- BaCuIO6 (space group P-31m): PBEsol energy relative to the P312 order 326.7 meV/atom
- chalcopyrite AlCuTe2, [001] axis strained uniaxially by -1.5%: PBEsol+D3 calculated smallest direct gap 1.031 eV [experimental value: unstrained AlCuTe2 (I-42d): band gap = 2.06 eV]
- MgPdZnZr (space group F-43m): vdW-DF-cx density of states within about 0.2 eV of the Fermi level 0.498 states/eV per atom, mean Fermi velocity 3.887 10⁵ m/s
- O7PbSr3Ti (space group I4mm): HSE06 volume 14.2 Å³ per atom